DFT results

* RhSi in Pnma, no. 62, W impurity, rich limits from the elemental reference phases or the onset of spontaneous vacancy formation, neglecting secondary compound phases: r2SCAN (remark: this method missed its lab check; this route is in doubt) activation energy for Rh-vacancy-mediated diffusion at equilibrium under Rh-rich conditions, referenced to the most stable site 6.14 eV, equilibrium activation energy for diffusion by the Rh vacancy mechanism, relative to its most stable site (Si-rich limit) 3.87 eV